Calculated properties

## low-density non-crystalline InGaZnO4 (mass density 5.53 g/cm³), In atom (neighbours O at 2.08, 2.12, 2.12, 2.19, 2.24 and 2.60 Å; nearest metal Ga at 3.12 Å), defect-free, melt-quenched sample 3
HSE06 ΔSCF on r2SCAN geometries results
remark: not checked against measurements; a learned potential made the glass
core-level In 3d binding-energy shift (relative to its element's mean in the defect-free film): 0.24 eV